Calculated properties

Task: estimate the r2SCAN+rVV10 result for rhombohedral Zn3BeS4 (space group R3m).
Answer: shear modulus 39 GPa and Young's modulus 102 GPa

Q: What does DFT (r2SCAN) give for rhombohedral Na4F3 (space group R-3m)?
A: The shear modulus is 14 GPa and the Young's modulus is 37 GPa.

Q: What does r2SCAN+rVV10 give for monoclinic CsAlSe2 (space group C2/c)?
A: The shear modulus is 14 GPa and the Young's modulus is 36 GPa.

Task: estimate the DFT (r2SCAN) result for tetragonal Fe5AlSi4 (space group P4/mmm).
Answer: shear modulus 157 GPa and Young's modulus 391 GPa

Task: estimate the DFT (r2SCAN) result for Sr3GeO5 (space group P4/ncc).
Answer: shear modulus 43 GPa and Young's modulus 101 GPa

Q: What does DFT (r2SCAN) give for LiScCuAl (space group F-43m)?
A: The shear modulus is 70 GPa and the Young's modulus is 165 GPa.

Task: estimate the r2SCAN+rVV10 result for monoclinic Pd8AuBi2 (space group C2/m).
Answer: shear modulus 30 GPa and Young's modulus 85 GPa

Q: What does DFT (r2SCAN) give for rhombohedral Mg3InGaO6 (space group R3m)?
A: The shear modulus is 59 GPa and the Young's modulus is 156 GPa.